PBEsol+U run on CoO₃V (space group Cmcm) finished: largest spin moment on one atom = 2.761 μB
DFT (PBEsol) run on Pt2HfGe2 (space group I4/mmm) finished: lowest optical phonon at the zone centre (negative if imaginary) = -33.09 cm⁻¹
PET-OMAD-S+D3(BJ) (machine-learned potential) run on CaO2 (space group C2/c) finished: mean lattice thermal conductivity at 300 K = 11.31 W/(m K), mean lattice thermal conductivity at 300 K with a single isotope of each element = 11.43 W/(m K)
DFT (PBEsol) run on AgAl₂YZn (space group I4mm) finished: phonon-limited resistivity at 300 K = 14.8 μΩ cm
PBEsol+D3 run on Cd₃S₈Zn₅ (space group P3m1) (remark: doubtful: it includes the strain energy of another functional's geometry) finished: formation energy = -0.78 eV per atom
MS2 run on AlCdSbSe (space group R3m), -1% biaxial strain in the (0001) plane finished: calculated band gap = 0.93 eV
DFT (PBEsol) run on N₄SiSnZn₂ (space group I-4) finished: hole mass (harmonic mean over directions) = 1.158 m_e, shear modulus (Hill average) = 87.38 GPa, Young's modulus (Hill average) = 224.9 GPa, elastic constant C11 = 244.6 GPa, elastic constant C12 = 134.9 GPa
PET-OMAD-S (machine-learned potential) run on GaIn₅S₈ (space group I-4), +2% uniaxial strain along [110], other dimensions held (remark: without LO-TO splitting) finished: highest zone-center phonon = 322 cm⁻¹
DFT (PBEsol) run on C₆MoNbTa₄ (space group P3m1) (remark: without LO-TO splitting) finished: highest zone-center phonon = 687 cm⁻¹
optB88-vdW run on B2 AlNi, +4.5% shear strain between [001] and [110] (remark: without LO-TO splitting) finished: highest zone-center phonon = 313 cm⁻¹
DFT (PBEsol) run on Cs₂F₆IrNa (space group Fm-3m) finished: lowest optical phonon at the zone centre (negative if imaginary) = 69.09 cm⁻¹, mean lattice thermal conductivity at 300 K = 1.314 W/(m K), mean lattice thermal conductivity at 300 K with a single isotope of each element = 1.314 W/(m K)
PET-OMAD-S (machine-learned potential) run on Tl4As3Bi (space group P-43m) finished: shear modulus (Hill average) = 14.35 GPa, Young's modulus (Hill average) = 38.44 GPa, elastic constant C11 = 51.60 GPa, elastic constant C12 = 34.20 GPa, elastic constant C44 = 20.06 GPa, Poisson's ratio (Hill average) = 0.340